{"compound": "non-crystalline In–Ga–Zn oxide with [In]:[Ga]:[Zn] = 1:3:2", "system": "Ga atom (bonded to 4 O at 1.82 to 1.85 Å), defect-free, quenched sample 3", "method": "LAK on r²SCAN geometries", "remark": "such values missed their lab check; a learned potential made the glass", "⁷¹Ga quadrupolar coupling constant C_Q [MHz]": 10.8}
{"compound": "perovskite BaTiO3 with 1 Sc for Ti and 1 Ta for Ti in 8 formula units", "system": "lowest arrangement found, stress-free, space group Cm", "method": "r²SCAN+rVV10", "remark": "not checked against measurements", "relative contribution of O orbitals to the VB edge": 0.99, "titanium character of the conduction-band-edge states": 0.78, "tantalum character of the conduction-band-edge states": 0.14, "oxygen character of the conduction-band-edge states": 0.07}
{"compound": "alpha-GeTe", "space_group": "R3m", "system": "F on Te's site", "method": "HSE06", "remark": "spin-orbit coupling matters here, and is left out; this method missed its lab check", "(-1/+1) defect level above the top of the valence band [eV]": 0.55, "(-1/+1) defect level below the bottom of the conduction band [eV]": 0.17}
{"compound": "a-InGaZnO4", "system": "reaction Ga-O + HF → Ga-F + H-O of one molecule with one Ga-O bond, at one 2 Å bond picked for a low transition state, with the attacked Ga bonded to 5 O, and the leaving O to 2 Ga and 2 In at angles of 93°, 100° and 121° to the bond, before the molecule comes", "method": "r²SCAN+rVV10", "remark": "a learned potential made the glass", "Bader atomic charge Q of the attacked gallium centre [e]": 1.94, "partial charge (Bader) on the leaving O [e]": -1.31}
{"compound": "wurtzite ZnO", "space_group": "P63mc", "system": "Sc on Zn's site, charge +1", "method": "r2SCAN", "remark": "such values missed their lab check", "ΔEB(O 1s) relative to the perfect crystal (initial state, mean of 4 atoms 2.0 Å from the defect centre) [eV]": 0.65, "O 1s binding energy shift relative to defect-free bulk in the initial-state approximation (single atom 3.1 Å from the defect centre) [eV]": 0.53}
{"compound": "amorphous Si3N4 surface with 4.3 NH2 nm⁻² and 4.3 NH nm⁻²", "system": "reaction Mo(CO)6 → Mo(CO)5* + CO at a full inhibitor layer of benzotriazole (bound by benzotriazole + NH2* → C6H4N3* + NH3; 3.4 per nm²), less one molecule per cell,, 1.16 nm² cell", "method": "ωB97M-V//r²SCAN+rVV10", "remark": "not checked against measurements; its edge-sharing tetrahedra may be unusually reactive; one patch of a glass that a learned potential made; the slab has a lower form", "transition-state energy relative to the separated reactants [eV]": 0.76, "activation barrier relative to the adsorbed state [eV]": 1.54, "inhibitor-induced shift in transition-state energy (inhibited minus uninhibited surface, each at its best site) [eV]": 0.19, "energy change of reaction from isolated reactants to adsorbed products [eV]": 0.29, "reaction energy from the separated reactants to the separated products [eV]": 0.00}
{"compound": "rutile germanium oxide", "space_group": "P42/mnm, no. 136", "system": "vacant Ge site, charge -2, spin 1, about Ci symmetry, nucleus: O with 2 Ge at 1.77 to 1.78 Å, 2.77 Å from the atom with the most spin, mean of 2 alike", "method": "r²SCAN on HSE06 geometries", "local spin population from Voronoi analysis [electrons]": 0.037}
{"compound": "diamond cubic Si", "space_group": "Fd-3m", "system": "interstitial Y, net spin 2 μB at charge +1 and 3 μB at charge 0", "method": "HSE06", "remark": "the spin is unsure; such values missed their lab check", "PL band width W(0 K) for electron capture by the +1 state [eV]": 0.08, "emission bandwidth at 0 K for hole capture by a center of charge 0 [eV]": 0.10}
{"compound": "gaseous ZrF(NH2)⁻", "system": "doublet, anion of: amidofluorozirconium", "method": "ωB97X-D3(BJ)", "net Hirshfeld charge on the Zr atom [e]": -0.30, "net Hirshfeld charge on the F atom [e]": -0.37, "Hirshfeld charge of the amido ligand [e]": -0.33, "Hirshfeld Nα − Nβ for the Zr atom": 0.99, "Hirshfeld Nα − Nβ for the F atom": 0.01, "sum of Hirshfeld atomic spin populations over the amido ligand": 0.00}
{"compound": "4H-carborundum", "system": "Zn atom occupying a C lattice site, 4H polytype, hexagonal (h) C site, charge +1, 3 unpaired electrons, no free-carrier scattering, 1e20 defects/cm³, averaged over directions", "method": "r²SCAN + T-matrix and Boltzmann transport", "remark": "this method missed its lab check on dopants that give free carriers; the defect's scattering is probably a little low; leaves out scattering by the defect's spin or reorientation", "phonon thermal conductivity at 300 K with defect-induced force-constant changes but no mass difference [W/(m·K)]": 232}
{"compound": "non-crystalline In–Ga–Zn oxide with [In]:[Ga]:[Zn] = 1:2:1", "system": "O atom (bonded to 3 Ga; 3.89 Å from the defect) at interstitial H (charge +1; as a hydroxyl; nearest metals Zn at 2.4 Å, Zn at 2.5 Å, Zn at 2.7 Å, Ga at 3.1 Å and Ga at 3.1 Å)", "method": "r2SCAN", "remark": "not checked against measurements; a learned potential made the glass; without the cell's charged background, about 0.2 eV higher per unit of positive charge; with the core hole its sign may differ", "initial-state O 1s core-level binding energy shift relative to the O average in the defect-free film [eV]": 0.82, "initial-state ΔBE(O 1s) vs. the same atom without the defect [eV]": 0.14}
{"compound": "cubic aluminium", "space_group": "Fm-3m, no. 225", "system": "complex of substitutional Cu_Al with off-centre S_Al, 108-site supercell, 3.11 Å apart, on lattice sites 2.82 Å apart, sharing no host neighbours, S beside 3 Al", "method": "r2SCAN", "closest S-Al contact [Å]": 2.35, "distance of the sulfur atom from its nominal lattice position [Å]": 0.69}
{"compound": "gaseous Ir(MeCp)(CO)2", "system": "name: dicarbonyl(methylcyclopentadienyl)iridium", "method": "ωB97X-D3(BJ)", "distance from the Ir centre to the nearest ligand C atom [Å]": 1.857, "largest Ir–C separation between centre and ligand [Å]": 2.285, "C-Ir-C bond angle [°]": 89, "smallest C-Ir-MeCp angle [degrees]": 135, "largest C-Ir-MeCp angle [degrees]": 136}
{"compound": "amorphous In2O3", "system": "O atom (neighbours In at 2.04 Å (which has 5 O), In at 2.09 Å (6 O), In at 2.20 Å (6 O); 2.33 Å from the defect) at interstitial H (charge -1; as H on metal; nearest metals In at 1.8 Å, In at 2.3 Å, In at 2.5 Å, In at 2.5 Å and In at 3.2 Å)", "method": "HSE06 on r²SCAN geometries", "remark": "such values missed their lab check; a learned potential made the glass; usually not the lowest form at this charge", "¹⁷O C_Q [MHz]": 4.78, "quadrupolar asymmetry": 0.29}
{"compound": "the gas-phase dissociative electron attachment e⁻ + Zn(CH2Ph)Cl → ZnCl⁻ + CH2Ph", "method": "PBE0-D3(BJ)//ωB97X-D3(BJ)", "remark": "not checked against measurements", "thermodynamic threshold energy at 0 K [eV]": 0.45}
{"compound": "CNH2/Ru(0001)", "method": "rev-vdW-DF2", "remark": "this method missed its lab check", "reaction energy to form it from the gases CH4, NH3 and H2 [eV]": 0.45}
{"compound": "Pt_6 on clean Ti-terminated TiN(111)", "system": "lowest heaped or upright form", "method": "PBEsol", "remark": "the slab's magnetism may be an artefact", "shortest Pt-Pt distance in the cluster [Å]": 2.56, "d_min(Ti_surf) [Å]": 2.44, "cluster net charge from Bader analysis [e]": -4.94, "ms of the cluster (Hirshfeld, net) [μ_B]": 0.0, "E_adh (vs. isolated cluster at its as-adsorbed geometry, positive if bound) [eV]": 27.44}
{"compound": "amorphous In-Ga-Zn oxide (In:Ga:Zn = 2:1:3)", "system": "Zn atom (bonded to 4 O; 2.70 Å from the defect) at an O vacancy holding one H (charge -1; as H on metal; the missing O was bonded to 1 In, 2 Ga and 1 Zn; nearest metals Ga at 1.3 Å, In at 1.7 Å, Zn at 2.7 Å, Ga at 3.1 Å and Zn at 3.3 Å)", "method": "r2SCAN", "remark": "not checked against measurements; a learned potential made the glass; metals trap two of the electrons, and in HSE06 such forms are almost never as stable as charge +1; without the cell's charged background, about 0.2 eV higher per unit of positive charge; with the core hole its sign may differ", "initial-state Zn 1s core-level binding energy shift relative to the Zn average in the defect-free film [eV]": 0.08, "initial-state ΔBE(Zn 1s) vs. the same atom without the defect [eV]": 0.27}
{"compound": "bcc Mo Σ13 (431)[-111] symmetric tilt grain boundary containing Ta", "system": "substituting on the most open Mo site, one solute atom per 1.01 nm²", "method": "r2SCAN", "remark": "this method missed its lab check", "segregation energy relative to a substitutional site in bulk Mo (negative = favorable segregation) [eV]": -0.21}
{"compound": "bare Cu(111) surface", "system": "ordered monolayer of the carboxylic acid C13H23F3O2 (R-COOH → RCOO* + ½ H2, R = 12,12,12-trifluorododecyl), 4.55 molecules per nm², 1 per cell", "method": "optB88-vdW on rev-vdW-DF2 geometries", "remark": "not checked against measurements", "monolayer formation energy per molecule from the uncoated substrate and the vapor (negative values favorable) [eV]": -2.14}
{"compound": "antipolar orthorhombic (Pbca) Hf0.5Zr0.5O2 co-doped with 3.12 cat.% Y and 3.12 cat.% Ta", "system": "stress-free, one quasi-random Hf15Zr15YTaO64 cell", "method": "r²SCAN+rVV10", "remark": "not checked against measurements", "energy referenced to the polar Pca21 structure [meV per formula unit]": -17.1}
{"compound": "α-cristobalite SiO2(101) with 4.9 single silanols per nm²", "system": "reaction O-SiCl3* + H2O → O-SiCl2(OH)* + HCl (co-reactant's ligand exchange; following O-H* + SiCl4 → O-SiCl3* + HCl; the grafted Si is bonded to one O of the surface), 1.63 nm² cell", "method": "rev-vdW-DF2//r²SCAN+rVV10", "remark": "not checked against measurements", "adsorption energy before reaction (negative if bound) [eV]": -0.69, "reaction energy from separated reactants to separated products [eV]": -0.29, "best-site reaction energy including product desorption, from separated reactants to separated products (best of the sites found) [eV]": -0.42, "energy change from separated reactants to products still adsorbed on the surface [eV]": -0.76, "energy cost of desorbing the gaseous product from the surface [eV]": 0.47}
{"compound": "dissociative electron attachment to gas-phase Co(SiCl3) giving Co⁻ + SiCl3", "method": "CCSD(T)//ωB97X-D3(BJ)", "remark": "not checked against measurements", "thermodynamic threshold energy at 0 K [eV]": 1.75}
{"compound": "single-layer MoS2", "system": "one impact of a neutral 25 eV Ar atom, incident along the normal, on a line that passes 1.44 Å from S at the top and 1.89 Å from S at the top, slab at 0 K", "method": "r²SCAN molecular dynamics", "remark": "one trajectory, not a mean", "kinetic energy of the remaining atoms at the end of the simulation (687 fs) [eV]": 6.58, "increase in potential energy at the end of the 687 fs run [eV]": 6.61, "total energy absorbed by the damping that represents the bulk at the final time of 687 fs [eV]": 4.48}
{"compound": "monoclinic HfO2(010) between TiN(001) electrodes", "system": "Hf atom (bonded to 6 O at 1.98 to 2.40 Å and 1 N at 2.51 Å; 3.7 Å from the defect's centre; 2.7 Å into the monoclinic HfO2(010) from the electrode's outer plane) at Ti on Hf's site (3.3 Å into the monoclinic HfO2(010) from the electrode's outer plane) in a stack", "method": "r²SCAN ΔSCF", "remark": "atoms' shifts narrowly missed their lab check; one small model of the interface; the stack has a lower, rebuilt form; includes a wider rearrangement of the stack; a final state screened by an electron from the metal, up to 1 eV under the poorly screened one; the oxide's binding energies are probably too high", "Hf 4f BE shift vs. HfF4(g) (solid from EF, gas from E_vac) [eV]": -7.96}
{"compound": "cubic AlOs", "space_group": "Pm-3m, no. 221", "system": "bound F–vacancy pair, with the vacancy on the Os site,, F next to 2 Al, including the vacancy's formation, F taken from HF with release of H2, removed Os referred to the pure element", "method": "r2SCAN", "remark": "not checked against measurements", "dissolution energy neglecting zero-point vibrations [eV]": 2.30, "ZPE-corrected solution energy [eV]": 2.22}
{"compound": "MgO", "space_group": "Fm-3m", "system": "Pt on Mg's site, in its lowest form at each charge", "method": "HSE06", "remark": "the supercell may bias an open shell's anisotropy; not checked against measurements", "ε(+1/0) − E_VBM at ΔV/V = -1.5% (hydrostatic) [eV]": 3.348, "ε(+1/0) − E_VBM at ΔV/V = +1.5% (hydrostatic) [eV]": 3.276, "(+1/0) transition level above the valence band maximum under -2% biaxial (001) in-plane strain, for the lowest-energy orientation [eV]": 3.504, "(+1/0) transition level above the valence band maximum under +2% biaxial (001) in-plane strain, for the lowest-energy orientation [eV]": 3.301, "(+1/0) charge transition level above the VBM at -1% strain under uniaxial stress along [110], most favorable defect orientation [eV]": 3.334, "(+1/0) charge transition level above the VBM at +1% strain under uniaxial stress along [110], most favorable defect orientation [eV]": 3.270}
{"compound": "reaction AlH(hfac)* → Al(hfac)* + H* on Ir(111)", "system": "hfac: hexafluoroacetylacetonate", "method": "harmonic transition-state theory on r²SCAN+rVV10//rev-vdW-DF2", "remark": "the same calculation in rev-vdW-DF2 missed its lab check on barriers; the barrier may be far too high, as the path may not begin at the reactant's lowest pose", "log10 of the reverse rate constant in s⁻¹ at 300 °C, per site at unit coverages": 10.4}
{"compound": "gas-phase dissociative ionization e⁻ + BMe(NMe3) → BMe⁺ + NMe3 + 2 e⁻", "method": "r²SCAN-D4//ωB97X-D3(BJ)", "remark": "not checked against measurements", "thermodynamic threshold energy at 0 K [eV]": 9.02}
{"compound": "first intermediate in the aqueous cleavage of the Si-O bond of Si(NH2)3-OSiH3 (a cluster model of silicon oxynitride) by acid hydrolysis with H3O⁺", "system": "3 further explicit waters, etchant at 1 mol/L, associative path; at this point: adduct", "method": "ωB97M-V/SMD//B3LYP-D4", "Si(central)–O(leaving) Wiberg index": 0.66, "net atomic charge of the silicon centre from intrinsic atomic orbitals [e]": 1.76, "IAO charge q(O) of the leaving atom [e]": -1.02}
{"compound": "polar orthorhombic zirconium oxide", "system": "Ce atom occupying a Zr lattice site", "method": "G₀W₀@r²SCAN + r²SCAN relaxation energies", "remark": "less sure for a partly filled d or f shell; the host's gap may be too narrow; not converged with the cell's size; not checked against measurements", "(-1/0) defect level above the top of the valence band [eV]": 3.49}
{"compound": "melt-quenched MoO2 thin film on bcc Mo(211)", "system": "layer of 41 atoms per nm², mean of 2 samples, 146 Å² surface cell", "method": "LAK + Boltzmann transport", "remark": "the same calculation in r2SCAN missed its lab check; a learned potential made the layer; a lower electronic state was found but not used", "diffusivity of surface scattering, 1 - p (0 if perfectly specular)": 0.691, "resistivity size-effect coefficient per surface, Δρ × t, thick-film limit, average over current directions [μΩ cm nm]": 8.19, "(ρ − ρ_bulk)·d per surface of a thick film, current parallel to [1-1-1] [μΩ cm nm]": 6.74, "(ρ − ρ_bulk)·d per surface of a thick film, current parallel to [01-1] [μΩ cm nm]": 9.64}